compound	symmetry	case	theory	remark	result
underdense amorphous InGaZnO₄ of density 5.24 g/cm³	-	O atom (neighbours Zn at 1.95 Å (which has 4 O), In at 2.08 Å (5 O), In at 2.13 Å (5 O)), defect-free, quenched sample 8, 1 eV broadening, energy scale calibrated to ZnO's measured peak	r2SCAN with a full core hole	such values missed their lab check; a learned potential made the glass	oxygen K-edge photoabsorption onset (defined by σ reaching 0.25 Mb) 531.39 eV; center of gravity of the O K-edge absorption from 528 to 548 eV 538.27 eV; oxygen K-edge absorption peak energy (1st of 3 peaks) 533.7 eV; O K-edge NEXAFS peak energy (2nd peak out of 3) 536.4 eV; E_peak (O K-edge absorption, peak 3 of 3) 543.8 eV
Co diffusion along the Σ13 (431)[-111] symmetric tilt grain boundary in fcc Cu	-	-	r2SCAN meta-GGA	this method missed its lab check	ΔE_sub of Co relative to the most stable Co state there 0.00 eV; relative energy of the substitutional Co–vacancy pair on Cu sites, referenced to the most stable Co state there 0.13 eV; Co interstitial(cy) energy relative to the Co ground-state configuration there 0.12 eV
hydroxyl-terminated hexagonal La₂O₃(0001) with a surface OH density of 10.0 nm⁻²	-	surface O atom (bonded to 3 La, and to Hf of the adsorbate; 0.3 Å below the adsorbate-free surface's top heavy atom) beside the adsorbed product of the step O-H* + O-Hf(C5H5)(NMe2)2* → (O)2Hf(C5H5)(NMe2)* + HNMe2 (earlier: HfCp(NMe2)3 binds at O-H and loses NMe2 as HNMe2), coverage 0.83 per nm²	r2SCAN ΔSCF on r2SCAN+rVV10 geometries	its lab check passed, but had no case like this; one of several forms of this termination; the surface is metastable, as it has a lower form; the product may have lower forms; a little less sure, as it converged slowly	binding energy E_b of the oxygen 1s level with respect to the vacuum level of the surface without adsorbates (calibrated to one measured line) 533.06 eV
cubic BN (F-43m) with a 3.12% Ge fraction on the B sublattice (2.7×10²¹ cm⁻³)	-	periodic array of neutral dopants, at the undoped r2SCAN lattice, no spin-orbit coupling	HSE06 on r2SCAN geometries	not checked against measurements	band velocity renormalization v/v_undoped at the Fermi surface (corrected for Brillouin-zone folding) 1.01; band-unfolding weight on the Fermi surface 96 %; Ge character of the band at the Fermi surface 9.8 %; projection of the pristine host band onto the atom the dopant replaces, at the Fermi surface 1.9 %
anatase TiO2	I41/amd	Cr on Ti's site, net spin 1 μB at charge +3 and 2 μB at charge +2	DD-r2SCAN	the same atoms are lower as another defect; the spin is unsure; such values missed their lab check	Franck–Condon energy E_FC in final charge state +3, from the ground-state geometry of initial charge state +2 0.92 eV; Huang–Rhys factor S for relaxation in charge state +3 from the geometry of charge state +2 23; effective harmonic phonon energy of the q = +3 potential energy curve in the +3/+2 configuration coordinate diagram 33 meV; Franck–Condon energy E_FC in final charge state +2, from the ground-state geometry of initial charge state +3 1.19 eV; Huang–Rhys factor S for relaxation in charge state +2 from the geometry of charge state +3 32; effective harmonic phonon energy of the q = +2 potential energy curve in the +3/+2 configuration coordinate diagram 33 meV
monoclinic HfO₂	-	(Cuᵢ + S_{O}) complex, charge +2, spin 1/2, on the O site with 3 Hf at a mean 2.08 Å, about C1 symmetry, nucleus: O with 1 Cu at 1.95 Å and 3 Hf at 2.14 to 2.18 Å, 1.95 Å from the atom with the most spin	HSE06 hybrid DFT	-	smallest-magnitude principal value of the ¹⁷O hyperfine tensor -15.0 MHz; ¹⁷O principal hyperfine coupling constant (middle by magnitude) -15.0 MHz; largest-magnitude principal value of the ¹⁷O hyperfine tensor -61.7 MHz; core-polarization contribution to the ¹⁷O isotropic hyperfine coupling constant 12.5 MHz
intermediate in the aqueous oxidation of the Si-H bond of Si(OH)3-H by peracetic acid with HF	-	3 further explicit waters, etchant at 1 mol/L, its parts already together, multistep oxidation; at this point: adduct	B3LYP-D4/C-PCM	-	internuclear distance of the scissile Si–H bond to the leaving group 1.487 Å
clean Pt(111)	-	reaction MoF6 → MoF5* + F* (dissociative adsorption), 1.07 nm² cell	rev-vdW-DF2//r2SCAN+rVV10	not checked against measurements; its electronic state is in doubt	reaction energy relative to the separated reactants 0.61 eV
the reaction HCHO* → HCO* + H* on Rh(111) precovered with 3.0 CH2CHCH2 per nm²	-	1.01 nm² cell	r2SCAN+rVV10//rev-vdW-DF2	not checked against measurements; the slab's lower magnetic state isn't used	reaction energy at infinite separation of the adsorbed species -0.63 eV
alpha-quartz SiO2	P3221	B on Si's site next to P on Si's site, net spin 1 μB at charge -1 and 0 μB at charge -2, in a metastable form at charge -2	HSE06 hybrid DFT	one charge is never the lowest (negative U); the pair isn't bound at some charges; such values missed their lab check	Franck–Condon energy E_FC in final charge state -1, from the ground-state geometry of initial charge state -2 2.27 eV; Huang–Rhys factor S for relaxation in charge state -1 from the geometry of charge state -2 48; effective harmonic phonon energy of the q = -1 potential energy curve in the -1/-2 configuration coordinate diagram 43 meV; Franck–Condon energy E_FC in final charge state -2, from the ground-state geometry of initial charge state -1 2.27 eV; Huang–Rhys factor S for relaxation in charge state -2 from the geometry of charge state -1 72; effective harmonic phonon energy of the q = -2 potential energy curve in the -1/-2 configuration coordinate diagram 28 meV
hydrogen interstitial near the interface between orthorhombic HfO₂(100) and amorphous Al₂O₃	-	1.5 Å into the orthorhombic HfO2 from interface 1, bonded to 1 Hf + 1 O at charge +1, bonded to 2 Hf at charge -1	TASK	one site in one model; shallow levels aren't counted	thermodynamically stable charge state at E_F = E_VBM of orthorhombic HfO₂ 1 e; favoured charge state with the Fermi level at the conduction band edge of orthorhombic HfO₂ -1 e
the reaction CH2C* → CHC* + H* on Ir(111) precovered with 3.9 N per nm²	-	1.03 nm² cell	harmonic transition-state theory on optB88-vdW//rev-vdW-DF2	the same calculation in rev-vdW-DF2 missed its lab check on clean surfaces' barriers	log10 k_fwd (s⁻¹) at 200 °C -3.3; log10 k_fwd (s⁻¹) at 300 °C -0.3; log10 k_fwd (s⁻¹) at 400 °C 1.7; log10 k_b (s⁻¹ per site, unit coverages) at 300 °C 6.2
freestanding (010)-oriented nonpolar Pbcn Hf₀.₅Zr₀.₅O₂ thin film with a thickness of 6 cation layers	-	indexed on a 4.9 × 5.7 × 5.2 Å cell, Hf and Zr in alternate planes, with 1 H2O taken up on each face per 26 Å² cell	r2SCAN+rVV10	not checked against measurements; it may have no barrier to the lower form; sensitive to the arrangement of H; only metastable	magnitude of the vacuum-level step across the film 0.53 eV
HCOOH* dissociation to HCOO* + H* on C₂H₅/Ru(0001) with 4.9 C₂H₅ species/nm²	-	1.02 nm² cell	harmonic transition-state theory on optB88-vdW//rev-vdW-DF2	the same calculation in rev-vdW-DF2 missed its lab check on clean surfaces' barriers; the layer has a lower arrangement that the search missed; the search may have missed a lower arrangement of the layer; any barrier to entering the layer is left out	log10 of the reactive sticking coefficient at 300 °C, neglecting site blocking by the layer 0.0
2H-MoTe₂ (P63/mmc) with 6.25% of the Te atoms replaced by F (1.6×10²¹ cm⁻³)	-	bulk layered crystal, periodic array of neutral dopants, at the undoped r2SCAN+rVV10 lattice, site symmetry 3m, no spin-orbit coupling	LAK on r2SCAN+rVV10 geometries	not checked against measurements; another form is close in energy, and other methods may prefer it	calculated dopant-induced band-gap change ΔE_g between host-derived band edges 0.317 eV
Mo₃Al	Pm3̄n, cubic	He bound to the Al vacancy, He next to 12 Mo	r2SCAN+rVV10 on rescaled r2SCAN geometries	not checked against measurements	ZPE-uncorrected E_bind(He_i–vacancy) with attraction taken as positive 2.72 eV; vacancy trap binding energy for the helium interstitial (attraction positive, r2SCAN ZPVE included) 2.75 eV
zinc-blende ZnSe	F-43m	Mn on Zn's site, in its lowest form at each charge	HSE06 hybrid DFT	not checked against measurements	triply degenerate eigenvalue of the elastic dipole tensor (q = 0, > 0 for dilatation of the crystal) 2.1 eV
2H-AlN	-	(Ti_{Al} + Be_{Al}) complex, charge -1, spin 1/2, about Cs symmetry, nucleus: Ti with 5 N at 1.91 to 2.74 Å, part of the defect and with the most spin	DD-PBE0 on HSE06 geometries	transition-metal guests' couplings missed their lab check; much of the isotropic part may be the PAW potential's error; the orbital term is left out, and may be large	⁴⁷Ti Fermi contact term a_iso 39.5 MHz
indium zinc oxide (amorphous, 1 In per 3 Zn)	-	O atom (bonded to 4 Zn; 2.79 Å from the defect) at interstitial H (charge -1; as H on metal; nearest metals Zn at 1.6 Å, Zn at 1.7 Å, Zn at 2.0 Å, Zn at 2.6 Å and Zn at 3.4 Å)	r2SCAN meta-GGA	such values missed their lab check; a learned potential made the glass; usually not the lowest form at this charge	¹⁷O quadrupole coupling C_Q (eQV_zz/h) 2.53 MHz; quadrupolar asymmetry 0.41
amorphous indium gallium zinc oxide with an atomic ratio of In:Ga:Zn = 1:2:1	-	O atom (bonded to 1 Ga and 2 Zn; 3.28 Å from the defect) at an O vacancy holding one H (charge +1; as H on metal; the missing O was bonded to 1 In and 2 Ga; nearest metals Ga at 1.7 Å, In at 2.7 Å, Ga at 2.9 Å, Ga at 3.0 Å and Zn at 3.1 Å)	HSE06 on r2SCAN geometries	such values missed their lab check; a learned potential made the glass	¹⁷O quadrupole coupling C_Q (eQV_zz/h) 5.41 MHz
4H-SiC	-	(Ti_{Si} + Cl_{C}) complex, 4H polytype, charge -1, spin 1, on the quasi-cubic site of C and the quasi-cubic site of Si, about Cs symmetry, nucleus: Si with 4 C at 1.81 to 1.91 Å, 3.17 Å from the atom with the most spin, mean of 4 alike	HSE06 hybrid DFT	-	Voronoi spin population of the atom 0.013 electrons; local s-channel spin population (PAW-sphere projection) 0.002 electrons; PAW-sphere p spin population of the atom 0.003 electrons; d-orbital spin population in the atom's PAW sphere 0.001 electrons
surface step SiH₃CH₃* → CH₃* + SiH₃* on Si-terminated C54-TiSi₂(111) with a preadsorbed I coverage of 5.9 nm⁻²	-	1.36 nm² cell	RPBE//rev-vdW-DF2	the layer has a lower arrangement that the search missed; DFT didn't follow the whole path	E_a,app (from the gas-phase reactant) 2.65 eV
Ni₂Al₃	P3̄m1, trigonal	Ga diffusion by exchange with a vacancy, on Al's site, paired with a vacancy of Al	optB86b-vdW on r2SCAN geometries	not checked against measurements	E_b(solute–vacancy), with E_b > 0 for attraction 0.07 eV
H₂O₂* → 2 OH* on Cp-precovered Mo(110) (2.3 Cp/nm²)	-	1.75 nm² cell	r2SCAN+rVV10//rev-vdW-DF2	the same calculation in rev-vdW-DF2 missed its lab check on clean surfaces' barriers; no saddle, as the path falls straight to the products; a reactant or product has no intact minimum	maximum energy along the proposed path relative to the separately adsorbed products 5.49 eV; E_a,app along the proposed path (gas-phase reactant as reference) -0.90 eV
single Zr adatom on monolayer h-BN	-	-	transition-state theory on PBEsol with r2SCAN+rVV10's prefactor	the same calculation in r2SCAN+rVV10 missed its lab check on barriers; a closer site of lower spin may have been missed	surface-diffusion hop rate per path, lowest-barrier direction, 25 °C 5.5e+06 s⁻¹; surface-diffusion hop rate per path, lowest-barrier direction, 100 °C 7.8e+07 s⁻¹; surface-diffusion hop rate per path, lowest-barrier direction, 250 °C 1.6e+09 s⁻¹; surface-diffusion hop rate per path, lowest-barrier direction, 400 °C 8.5e+09 s⁻¹
Si vacancy near the interface of HfO₂/SiO₂ on Si₀.₇₅Ge₀.₂₅(001) pseudomorphically strained to Si	-	3.1 Å into the Si0.75Ge0.25 from interface 1, the upper (001) face of Si0.75Ge0.25 against SiO2	TASK	one site in one model; the defect moves or rebonds away from this site; the same calculation in HSE06 missed its lab check	(0/-2) charge transition level above the VBM of Si₀.₇₅Ge₀.₂₅ 0.24 eV
second transition state in the aqueous cleavage of the Ge-Ge bond of GeH(OH)2-GeH3 (a cluster model of germanium) by OH⁻ with N(CH3)4⁺	-	3 further explicit waters, etchant at 1 mol/L, its parts already together, associative path; at this point: Ge-Ge breaks	B3LYP-D4/C-PCM	-	Ge–Ge distance to the leaving group 3.357 Å; imaginary frequency (absolute value) 55 1/cm
OsAl	Pm3̄m, cubic	W diffusion by exchange with a vacancy, on Al's site, paired with a vacancy of Al	optB86b-vdW on r2SCAN geometries	not checked against measurements; in the lowest pair an atom of Os has filled the Al vacancy and left its own site empty	E_b(solute–vacancy), with E_b > 0 for attraction 0.04 eV
Bi-doped β-Ga₂O₃ (C2/m, 1.67% of Ga sites substituted, 6.3×10²⁰ cm⁻³)	-	periodic array of neutral dopants, site beside 6 O, at the undoped r2SCAN lattice, no spin-orbit coupling	r2SCAN meta-GGA	not checked against measurements	impurity scattering potential for electrons (rms matrix element times cell volume) at q = 0.56 Å⁻¹ and 0.92 eV from the conduction band edge 110 eV Å³
ZnTe	F4̄3m, cubic	P_{Zn} defect, charge +1, no free-carrier scattering, 1e20 defects/cm³	r2SCAN + T-matrix and Boltzmann transport	this method missed its lab check on dopants that give free carriers	κ_L (300 K, defect mass perturbation only) 17.4 W/m·K
(111) CdF₂ surface	-	reaction Cd* + F* + H(Me2amd)(g) → Cd(Me2amd)* + HF(g) (Me2amd = N,N'-dimethylacetamidinate) at a top Cd atom (originally bonded to 7 F), 1.50 nm² cell	r2SCAN+rVV10	not checked against measurements; a state may be metastable	energy change on ligand uptake 0.15 eV
monoclinic ZrO₂	P2₁/c, monoclinic	(Sc_{Zr} + Sc_{Zr}) complex, charge -1, spin 1/2, about C1 symmetry, nucleus: O with 2 Zr at 2.04 to 2.13 Å and 1 Sc at 2.06 Å, 2.84 Å from the atom with the most spin	HSE06 hybrid DFT	this charge is never the stable one	smallest-magnitude principal value of the ¹⁷O hyperfine tensor -0.55 MHz; ¹⁷O principal hyperfine coupling constant (middle by magnitude) -0.84 MHz; largest-magnitude principal value of the ¹⁷O hyperfine tensor -17.8 MHz; core-polarization contribution to the ¹⁷O isotropic hyperfine coupling constant 4.70 MHz